First-principles data

At the rev-vdW-DF2 level, an ordered monolayer of the phosphonic acid C11H26NO3P (R-PO(OH)2 → RPO3H* + ½ H2, R = 11-aminoundecyl) on (110) face of bare molybdenum (packing density 3.58 molecules/nm², 1 per supercell) (remark: this kind of calculation missed its lab check; such tilts were far too large) shows an angle between the chain axis and the surface normal of 53 degrees.
At the r²SCAN on HSE06 geometries level, Hf-site Lu (LuHf) in HfO2 (space group Pca2_1) (charge +1, spin 1, about C1 symmetry, nucleus: O with 3 Hf at 2.07 to 2.17 Å, 2.73 Å from the atom with the most spin) (remark: a lower, rearranged state exists; the electron may be partly the host's own) shows a ¹⁷O CQ of 0.79 MHz and a Voronoi atomic spin population ρ of 0.063 electrons.